HISS predicts that a near-interface Ge dangling bond (three O neighbours) with an extra F, GeO2 on Ge(001) (3.6 Å into the a-GeO2 from interface 2) (remark: one site in one model; shallow levels aren't counted; a lower structure may be missing) has a stable charge across the gap of Ge of 0.00 e.